Simulation summary

C4H11NO2S (Pmn21); r²SCAN+rVV10; electrons per atom (filled shells, N 2p) 4.3; band centre from the valence band top (filled shells, N 2p) -3.99 eV; electrons per atom (filled shells, S 3p) 1.7; band centre from the valence band top (filled shells, S 3p) -6.26 eV
CsHSeO₃ (No. 2); r2SCAN; electrons per atom (filled shells, Cs 5p) 6.0; band centre from the valence band top (filled shells, Cs 5p) -6.33 eV; electrons per atom (filled shells, H 1s) 0.4; band centre from the valence band top (filled shells, H 1s) -6.53 eV; electrons per atom (filled shells, Se 4p) 2.2; band centre from the valence band top (filled shells, Se 4p) -4.51 eV
GaInN₂ (No. 122); r2SCAN; electrons per atom (filled shells, In 5s) 0.8; band centre from the valence band top (filled shells, In 5s) -5.60 eV; electrons per atom (filled shells, In 5p) 1.0; band centre from the valence band top (filled shells, In 5p) -2.98 eV; electrons per atom (filled shells, Ga 4s) 0.8; band centre from the valence band top (filled shells, Ga 4s) -7.32 eV
MgY₅S₆ (No. 12); r2SCAN; electrons per atom (filled shells, Y 4d) 2.2; electrons per atom (filled shells, S 3p) 4.8; band centre from the Fermi level (filled shells, S 3p) -5.50 eV
C4H6FKN2O6S (P-1); r²SCAN+rVV10; electrons per atom (filled shells, N 2p) 3.8; band centre from the valence band top (filled shells, N 2p) -5.24 eV; electrons per atom (filled shells, H 1s) 0.5; band centre from the valence band top (filled shells, H 1s) -6.09 eV; electrons per atom (filled shells, S 3p) 1.5; band centre from the valence band top (filled shells, S 3p) -5.98 eV
CoMnYGe₂ (No. 119); r2SCAN; electrons per atom (filled shells, Y 4d) 2.2; band centre from the Fermi level (filled shells, Y 4d) -2.77 eV; electrons per atom (filled shells, Mn 3d) 5.7; band centre from the Fermi level (filled shells, Mn 3d) -3.11 eV; electrons per atom (filled shells, Co 3d) 7.9; band centre from the Fermi level (filled shells, Co 3d) -2.05 eV
LaTaP₂O₁₂S (No. 9); r2SCAN; electrons per atom (filled shells, La 5d) 1.1; band centre from the valence band top (filled shells, La 5d) -3.77 eV; electrons per atom (filled shells, La 4f) 0.2; band centre from the valence band top (filled shells, La 4f) -2.40 eV; electrons per atom (filled shells, Ta 5d) 2.4; band centre from the valence band top (filled shells, Ta 5d) -5.08 eV
La₂OS₂ (No. 72); r2SCAN; electrons per atom (filled shells, La 5d) 1.5; band centre from the valence band top (filled shells, La 5d) -2.65 eV; electrons per atom (filled shells, La 4f) 0.2; band centre from the valence band top (filled shells, La 4f) -1.56 eV; electrons per atom (filled shells, O 2p) 4.7; band centre from the valence band top (filled shells, O 2p) -2.64 eV
Tl3ZnBr5 (I4/mcm); r²SCAN+rVV10; electrons per atom (filled shells, Tl 6s) 1.9; band centre from the valence band top (filled shells, Tl 6s) -3.55 eV; electrons per atom (filled shells, Tl 6p) 0.8; electrons per atom (filled shells, Zn 3d) 10; band centre from the valence band top (filled shells, Zn 3d) -6.16 eV; electrons per atom (filled shells, Br 4p) 5.5
Au₂La₃ (No. 127); r2SCAN; electrons per atom (filled shells, La 5d) 2.2; band centre from the Fermi level (filled shells, La 5d) -1.65 eV; electrons per atom (filled shells, La 4f) 0.1; band centre from the Fermi level (filled shells, La 4f) -1.75 eV; electrons per atom (filled shells, Au 5d) 9.5; band centre from the Fermi level (filled shells, Au 5d) -4.97 eV
Ga₄Rh₅Fe (No. 123); r2SCAN; electrons per atom (filled shells, Fe 3d) 6.4; band centre from the Fermi level (filled shells, Fe 3d) -4.02 eV; electrons per atom (filled shells, Rh 4d) 8.4; band centre from the Fermi level (filled shells, Rh 4d) -3.25 eV; electrons per atom (filled shells, Ga 4s) 1.0; band centre from the Fermi level (filled shells, Ga 4s) -8.26 eV
In₃Cu₈Hf (No. 160); r2SCAN; electrons per atom (filled shells, In 5p) 2.6; band centre from the Fermi level (filled shells, In 5p) -4.00 eV
Ca₄PCl₅ (No. 12); r²SCAN+rVV10; electrons per atom (filled shells, P 3p) 5.1; band centre from the valence band top (filled shells, P 3p) -0.87 eV; electrons per atom (filled shells, Cl 3p) 5.8; band centre from the valence band top (filled shells, Cl 3p) -4.28 eV
PdIr₃La₆ (No. 11); r2SCAN; electrons per atom (filled shells, La 5d) 2.1; band centre from the Fermi level (filled shells, La 5d) -2.31 eV; electrons per atom (filled shells, La 4f) 0.2; band centre from the Fermi level (filled shells, La 4f) -2.32 eV; electrons per atom (filled shells, Ir 5d) 8.0; band centre from the Fermi level (filled shells, Ir 5d) -2.72 eV
U₈ThO₁₈ (No. 2); r²SCAN+U; electrons per atom (filled shells, Th 6d) 1.3; band centre from the valence band top (filled shells, Th 6d) -5.10 eV; electrons per atom (filled shells, Th 5f) 0.6; band centre from the valence band top (filled shells, Th 5f) -3.77 eV; electrons per atom (filled shells, U 6d) 1.4; band centre from the valence band top (filled shells, U 6d) -5.10 eV
PaNiKS₃ (No. 63); r2SCAN; electrons per atom (filled shells, K 3p) 6.0; band centre from the valence band top (filled shells, K 3p) -14.45 eV; electrons per atom (filled shells, Ni 3d) 8.8; band centre from the valence band top (filled shells, Ni 3d) -1.24 eV; electrons per atom (filled shells, Pa 6d) 2.9; electrons per atom (filled shells, Pa 5f) 1.7